Simulation summary

Ta_{Zr} in CdZrCSe (space group P3m1) (1 in 9) was studied in DFT (PBE), where its net spin magnetic moment per cell equals 1 μB and its maximum local spin moment equals 0.114 μB.
A two-dimensional crystal of cobalt(II) bromide (CoBr2) was studied in r2SCAN meta-GGA, where its ionization potential equals 6.72 eV.
Within DFT-LDA, ZnSnO2 (space group Cm) is found to have an electron effective mass m* of 0.21 m_0.
a 9R-zinc sulfide(11-20) slab (space group R3m) (3.7 Å film) was studied in DFT-LDA, where its surface energy σ equals 0.53 J m-2.
Within DFT (PBE), a BaCP2(10-10) slab (space group R-3m) (4.5 Å film) is found to have an ionization potential of 4.06 eV.
HfSiS (space group P4/nmm) was studied in r2SCAN meta-GGA (remark: doubtful: it includes the strain energy of another functional's geometry), where its formation energy per atom equals -1.27 eV/atom.
Within HSE06@PBE, a hexagonal yttrium oxide(11-20) slab (space group P-3m1) (3.6 Å film) is found to have an electron affinity (EA) of 1.51 eV. In the lab, Y2O3 (Ia-3) shows an electron affinity of 1.84 eV.
Within DFT-LDA, a TiMoN2(10-10) slab (space group P-3m1) (4.9 Å film) is found to have an average nearest-neighbor distance ⟨dNN⟩ of 2.021 angstrom, a slab thickness between the outermost nuclei of 3.613 angstrom and a smallest interatomic separation of 1.942 angstrom.
Within DFT (PBE), an IrCuAl3(11-20) slab (space group P3m1) (6.3 Å film) is found to have a surface energy σ of 1.47 J m-2.
Within optB88-vdW, Cr substituting for Ta in TaWS4 (space group P-6m2) (1 in 4) is found to have a density of states N(E) averaged over approximately EF ± 0.4 eV of 0.338 states/eV per atom.
a TiCoNi2Al2(010) slab (space group Amm2) (4.1 Å film) was studied in DFT-LDA, where its density of states N(E) averaged over approximately EF ± 0.2 eV equals 0.766 states/eV per atom.
NbC (space group I4/mmm) (under +1.6% of biaxial strain in the (001) plane) was studied in vdW-DF-C09, where its density of states N(E) averaged over approximately EF ± 0.4 eV equals 0.378 states/eV per atom.
Zr4PtPd3SiGe3 (space group Pm) was studied in DFT (PBE), where its average distance d_avg from Si to the 9 nearest atoms equals 2.685 angstrom and its average distance d_avg from Ge to the 9 nearest atoms equals 2.725 angstrom.
A sheet of AuBr (space group P42/ncm) (3 layers) was studied in r2SCAN+D3(BJ), where its average nearest-neighbor distance ⟨dNN⟩ equals 2.477 angstrom, its thickness excluding van der Waals radii equals 16.64 angstrom and its mean spacing of neighbouring layers equals 6.323 angstrom.
A two-dimensional crystal of ordered ScSbSe2Te0.75S0.25 was studied in DFT (PBEsol), where its calculated band gap equals 0.78 eV.
Al3P2As (space group P3m1) was studied in HSE06 hybrid DFT, where its calculated minimum vertical band gap equals 3.251 eV.
Si substituting for N (next to 4 Ga) in Ga2AlN2As (space group P3m1) (1 in 8) was studied in rSCAN (remark: doubtful: it includes the strain energy of another functional's geometry), where its substitution energy E_sub equals 1.89 eV.
Within LAK, neutral Hf_{Nb} in HfTaNbC3 (space group P3m1) (24-atom cell) is found to have a density of states N(E) averaged over approximately EF ± 0.4 eV of 0.254 states/eV per atom.
A sheet of TiOBr (space group Pmmn) (1 layer) was studied in rev-vdW-DF2, where its workfunction equals 5.04 eV.
Within HSE06@PBE, a BaSnS2(010) slab (space group P2_1/c) (18.1 Å film) is found to have an ionization potential of 4.29 eV.
A neutral Si-on-Ge antisite in GeSi2O6 (space group C2) (36-atom cell) was studied in HSE06@PBE, where its calculated largest Eg near the Fermi energy equals 6.645 eV and its calculated energy gap between occupied and unoccupied states equals 6.645 eV.
Within PBE+D3(BJ), a sheet of As (space group Cmce) (3 layers) is found to have a workfunction of 4.28 eV. Measurements on As (R-3m) find a work function of 4.72 eV (photoelectric).
Within DFT (PBEsol), a Ga3PAsSb(11-20) slab (space group P3m1) (8.1 Å film) is found to have an electron affinity (EA) of 4.08 eV.
Within DFT (PBEsol), VMoN2 (space group P-3m1) is found to have an average volume per atom of 9.1 A^3/atom.